1. orthorhombic ordered Hf0.5Ti0.5WO4 in Cmm2, orthorhombic, (001)-plane biaxial strain: -1.5%: PET-OMAD-S (machine-learned potential) atomic volume 11.2 A^3/atom
2. tetragonal Al2As4GaSc in P4/mmm, tetragonal: SevenNet-0 (machine-learned potential) formation energy per atom -0.47 eV/atom
3. BiGaSeTe2, sheet, with the lattice vectors of BiSbSeTe2: PBE0@PBE conduction band minimum below the vacuum level 3.90 eV
4. orthorhombic BiTaTe4 in Pmn2_1, orthorhombic, (001) in-plane biaxial strain of +1.6%, no out-of-plane cell relaxation: CHGNet 0.3.0+D3(BJ) (machine-learned potential) energy difference ΔE with respect to the unstrained lattice 2.447 meV/atom, average in-plane normal stress (+ tensile, − compressive) 0.743 GPa
5. SrMnS3 in P63mc: DFT-PBE cell length a 6.529 Å, c 5.671 Å, density 3.788 g/cc, average nearest-neighbor distance 2.523 Å
6. EuO in R3m: DFT (r2SCAN) (remark: not the ground state) net magnetization 0.00 Bohr magnetons per atom; vs measured: EuO (Fm-3m): saturation moment per atom 3.4 μB (ground state)
7. Zr2HfN3 in P-3m1, on the lattice of Zr2TiN3: MACE-MPA-0 (machine-learned potential) elastic tensor component C44 199.6 GPa, Poisson's ratio νH in the Hill approximation 0.313, longitudinal sound velocity vl (polycrystalline) 7.642 km s⁻¹, transverse sound velocity vt of the polycrystalline aggregate 3.989 km s⁻¹, θD from elastic constants 591.1 K
8. CoNi3 in R-3m, +1.5% biaxial strain in the (0001) plane: DFT (LDA) net magnetization 0.82 Bohr magnetons per atom; vs measured: unstrained Co0.25Ni0.75 (alloy, Fm-3m): saturation moment per atom 0.89 μB
9. trigonal Si5Sn in P31m, trigonal: PET-OMat-S (machine-learned potential) bulk modulus B 75 GPa
10. monoclinic ordered Si0.5Ge0.5 in Cm, monoclinic: DFT-PBE computed Eg^dir 1.010 eV
11. rhombohedral ordered Ge0.125Si0.875 in R3, rhombohedral, (0001)-plane biaxial strain: -1%: DFT-PBEsol (remark: doubtful) density of states within about 0.2 eV of the Fermi energy 0.125 states/eV per atom
12. tetragonal aluminium thiophosphate in I-4, tetragonal: PET-OMAD-S (machine-learned potential) Voigt–Reuss–Hill shear modulus 15.65 GPa, Young's modulus (Voigt–Reuss–Hill average) 38.55 GPa, elastic tensor component C11 43.95 GPa, elastic tensor component C12 2.16 GPa, elastic tensor component C13 22.93 GPa, elastic tensor component C33 39.03 GPa